Computed values

aqueous cleavage of the Sn-O bond of Sn(OH)3-OIn(OH)2(H2O) (a cluster model of an oxide of In, Ga, Zn or Sn, such as IGZO or ITO) by H2O2 (keeping its O-O bond), microsolvated by 3 extra waters, 1 mol/L etchant, metal binds the entering ligand first; ωB97M-V/SMD//B3LYP-D4 (remark: this method missed its lab check; includes the metal's uptake of water; the metal may hold too few waters; forms with a further bridge, which can be much lower, were left out); G$_{rel}$ of the reactant complex (RC) at 25 °C, with the infinitely separated reactants set to zero -91.6 kJ mol⁻¹; first transition-state free energy with respect to infinitely separated reactants (tin–oxygen bond formation and hydrogen transfer, 25 °C) -70.9 kJ mol⁻¹; ΔG(INT) relative to isolated reactants (bond unbroken, new metal-bound group other than H₂O, T = 25 °C) -100.3 kJ mol⁻¹; Gibbs free energy of TS2 (Sn–O bond cleavage) relative to the separated reactants at 25 °C -46.5 kJ mol⁻¹; G(product complex) − G(separated reactants) at 25 °C -64.1 kJ mol⁻¹
aqueous cleavage, by acid hydrolysis with H$_3$O⁺, of the Ti-O bond of TiF$_3$-OSi(OH)$_3$ in a cluster model of titanium silicate, hydrolysis in 1 M etchant with 3 extra explicit solvent waters; ωB97M-V/SMD//B3LYP-D4 (remark: this method missed its lab check; includes the metal's uptake of water; the metal may hold too few waters; forms with a further bridge, which can be much lower, were left out); G$_{rel}$ of the reactant complex (RC) at 25 °C, with the infinitely separated reactants set to zero -13.6 kJ mol⁻¹; activation free energy ΔG‡ for breaking the Ti-O bond at 25 °C (referenced to infinitely separated reactants) 41.3 kJ mol⁻¹; G(product complex) − G(separated reactants) at 25 °C -10.5 kJ mol⁻¹
Si–F bond-breaking reaction of Si(OH)$_3$-F with water in the aqueous phase, A-type (associative) path, +1 explicit H2O, neat water; ωB97M-V/SMD//B3LYP-D4 (remark: this method missed its lab check); G$_{rel}$ of the reactant complex (RC) at 25 °C, with the infinitely separated reactants set to zero 9.9 kJ mol⁻¹; Gibbs free energy of the intermediate (adduct) relative to the separated reactants at 25 °C 35.4 kJ mol⁻¹; free energy of the second transition state (Si–F bond breaking and 2 hydrogen transfers) with respect to the isolated reactants at 25 °C 95.4 kJ mol⁻¹; G(product complex) − G(separated reactants) at 25 °C 38.5 kJ mol⁻¹
Zr-O hydrolysis step in acidic wet etching of ZrO$_2$ (modeled by the Zr(OH)$_3$-OZr(OH)$_3$ cluster) with aqueous H$_3$O⁺, no additional explicit waters, 1 M etchant, hydrolysis path; ωB97M-V/SMD//B3LYP-D4 (remark: this method missed its lab check; includes the metal's uptake of water; the metal may hold too few waters; with so few waters the separated reactants lie too high, so the etchant seems too reactive; forms with a further bridge, which can be much lower, were left out); G$_{rel}$ of the reactant complex (RC) at 25 °C, with the infinitely separated reactants set to zero -90.1 kJ mol⁻¹; activation free energy ΔG‡ for breaking the Zr-O bond at 25 °C (referenced to infinitely separated reactants) -29.0 kJ mol⁻¹; G(product complex) − G(separated reactants) at 25 °C -30.1 kJ mol⁻¹
HCl-induced splitting of AlF$_2$(H$_2$O)-NHAl(OH)$_2$(H$_2$O) (AlN model cluster) at its Al–N bond under aqueous conditions, 3 extra explicit H2O, [preassociated etchant] = 1 M, via initial coordination of the entering group to the metal; ωB97M-V/SMD//B3LYP-D4 (remark: this method missed its lab check; includes the metal's uptake of water; the metal may hold too few waters; forms with a further bridge, which can be much lower, were left out); G$_{rel}$ of the reactant complex (RC) at 25 °C, with the infinitely separated reactants set to zero -45.4 kJ mol⁻¹; first transition-state free energy with respect to infinitely separated reactants (aluminum–chlorine bond formation and hydrogen transfer, 25 °C) -10.1 kJ mol⁻¹; ΔG(INT) relative to isolated reactants (bond unbroken, new metal-bound group other than H₂O, T = 25 °C) -33.1 kJ mol⁻¹; Gibbs free energy of TS2 (Al–N bond cleavage) relative to the separated reactants at 25 °C 28.0 kJ mol⁻¹; G(product complex) − G(separated reactants) at 25 °C -82.6 kJ mol⁻¹
the aqueous oxidation of the Si-P bond of Si(OH)3-PH2 (a cluster model of phosphorus-doped silicon) by H2O2, 3 further explicit waters, etchant at 1 mol/L, multistep oxidation; DLPNO-CCSD(T)/CBS//B3LYP-D4 plus ωB97M-V/SMD solvation (remark: this method missed its lab check); G$_{rel}$ of the reactant complex (RC) at 25 °C, with the infinitely separated reactants set to zero 24.4 kJ mol⁻¹; Gibbs free energy of the intermediate (adduct) relative to the separated reactants at 25 °C 92.1 kJ mol⁻¹; Gibbs free energy of TS2 relative to separated reactants (P–O formation, Si–P cleavage, O–O cleavage and 2 H transfers, 25 °C) 108.5 kJ mol⁻¹; G(product complex) − G(separated reactants) at 25 °C -421.7 kJ mol⁻¹
HF$_2$⁻-mediated Si–O bond scission in the SiO$_2$ model cluster Si(OSiH$_3$)(OH)$_2$-OSiH$_3$ in water, no additional explicit H2O molecules, 1 mol/L etchant, associative route; ωB97M-V/C-PCM//B3LYP-D4 (remark: this method missed its lab check; with so few waters the separated reactants lie too high, so the etchant seems too reactive); G$_{rel}$ of the reactant complex (RC) at 25 °C, with the infinitely separated reactants set to zero -4.7 kJ mol⁻¹; ΔG‡(TS1) vs. separated reactants (Si–F formation, 25 °C) 29.2 kJ mol⁻¹; Gibbs free energy of the intermediate (adduct) relative to the separated reactants at 25 °C 16.1 kJ mol⁻¹; Gibbs free energy ΔG at 25 °C of the second transition state, in which the Si–O bond breaks and H is transferred, referenced to infinitely separated reactants 33.3 kJ mol⁻¹; G(product complex) − G(separated reactants) at 25 °C 4.7 kJ mol⁻¹
F⁻ attack on a SiH$_2$(GeH$_3$)-GeH$_3$ cluster representing SiGe with Si–Ge bond rupture in aqueous medium, 6 extra explicit H2O, [etchant] = 1 M, associative pathway; r2SCAN-D4/SMD//B3LYP-D4 (remark: this method missed its lab check); G$_{rel}$ of the reactant complex (RC) at 25 °C, with the infinitely separated reactants set to zero 16.9 kJ mol⁻¹; ΔG‡(TS1) vs. separated reactants (Si–F formation, 25 °C) 50.3 kJ mol⁻¹; ΔG of the first intermediate (adduct) vs. separated reactants at 25 °C 44.2 kJ mol⁻¹; ΔG(separated reactants → Int2) at 25 °C, with the bond cleaved and a new substituent on the central atom 75.8 kJ mol⁻¹; Gibbs energy at 25 °C of the third reaction intermediate (bond broken, new group bonded to the center) minus that of the separated reactants 70.3 kJ mol⁻¹; ΔG‡ of TS4 (H transfer) measured from the separated reactants at 25 °C 72.5 kJ mol⁻¹
Si-N cleavage reaction in the SiN_x wet etch by aqueous HF (model cluster Si(NH$_2$)$_3$-NH$_2$), 4 extra explicit H2O, [etchant] = 1 M, associative pathway; LC-ωPBE-D3(BJ)/SMD//B3LYP-D4 (remark: this method missed its lab check); G$_{rel}$ of the reactant complex (RC) at 25 °C, with the infinitely separated reactants set to zero -8.1 kJ mol⁻¹; ΔG‡(TS1) vs. separated reactants (Si–F formation, 25 °C) 13.6 kJ mol⁻¹; Gibbs free energy of the intermediate (adduct) relative to the separated reactants at 25 °C -48.3 kJ mol⁻¹; Gibbs free energy of TS2 (Si–N bond cleavage) relative to the separated reactants at 25 °C -24.7 kJ mol⁻¹; G(product complex) − G(separated reactants) at 25 °C -96.7 kJ mol⁻¹
aqueous cleavage of the Sn-O bond of Sn(CH3)(OH)2-OSn(OH)2CH3 (a cluster model of a tin-oxo resist) by HO2⁻ (keeping its O-O bond), microsolvated by 3 extra waters, 1 mol/L etchant, metal binds the entering ligand first; PBE0-D3(BJ)/SMD//B3LYP-D4 (remark: this method missed its lab check; includes the metal's uptake of water; the metal may hold too few waters; forms with a further bridge, which can be much lower, were left out); G$_{rel}$ of the reactant complex (RC) at 25 °C, with the infinitely separated reactants set to zero -47.2 kJ mol⁻¹; free energy of activation from the separated reactants to the first transition state at 25 °C (Sn–O bond formation with 2 hydrogen transfers) -16.9 kJ mol⁻¹; ΔG(INT) relative to isolated reactants (bond unbroken, new metal-bound group other than H₂O, T = 25 °C) -38.0 kJ mol⁻¹; Gibbs free energy of TS2 (Sn–O bond cleavage) relative to the separated reactants at 25 °C -15.4 kJ mol⁻¹
HF$_2$⁻-induced Ge–Ge cleavage of Ge(OH)$_2$F-GeH$_3$ in water (cluster model for Ge), 3 extra explicit H2O, [etchant] = 1 M, associative pathway; LC-ωPBE-D3(BJ)/SMD//B3LYP-D4 (remark: this method missed its lab check); G$_{rel}$ of the reactant complex (RC) at 25 °C, with the infinitely separated reactants set to zero 22.3 kJ mol⁻¹; ΔG of the first intermediate (adduct) vs. separated reactants at 25 °C 13.9 kJ mol⁻¹; Gibbs free energy change from the free reactants to the second transition state (formation of the Ge–F bond and 2 hydrogen transfers) at 25 °C 73.8 kJ mol⁻¹; G(INT2, adduct) − G(separated reactants) at 25 °C 38.5 kJ mol⁻¹; Gibbs energy of the third transition state relative to the separated reactants, Ge-Ge breaks, 25 °C 155.5 kJ mol⁻¹; Gibbs energy at 25 °C of the third reaction intermediate (bond broken, new group bonded to the center) minus that of the separated reactants 138.3 kJ mol⁻¹
TaO(OH)$_2$-OTaO(OH)$_2$ + NH$_2$OH(aq) (Ta–O cleavage, attack via the etchant's O, Ta$_2$O$_5$ cluster model), microsolvated by 3 extra waters, 1 mol/L etchant, metal binds the entering ligand first; ωB97M-V/SMD//B3LYP-D4 (remark: this method missed its lab check; includes the metal's uptake of water; the metal may hold too few waters; forms with a further bridge, which can be much lower, were left out); G$_{rel}$ of the reactant complex (RC) at 25 °C, with the infinitely separated reactants set to zero -74.9 kJ mol⁻¹; first transition-state free energy with respect to infinitely separated reactants (tantalum–oxygen bond formation and hydrogen transfer, 25 °C) -68.4 kJ mol⁻¹; free-energy difference at 25 °C (first intermediate, with the bond intact and a non-water entering group attached to the metal, minus separated reactants) -112.2 kJ mol⁻¹; Gibbs energy ΔG of transition state 2 (transfer of hydrogen) relative to the infinitely separated reactants at 25 °C -75.4 kJ mol⁻¹; Gibbs energy of the 2nd intermediate with respect to the infinitely separated reactants at 25 °C (bond retained, new group other than water coordinated to the metal) -87.6 kJ mol⁻¹; free energy of the third transition state (Ta-O bond breaking) with respect to the isolated reactants at 25 °C -49.1 kJ mol⁻¹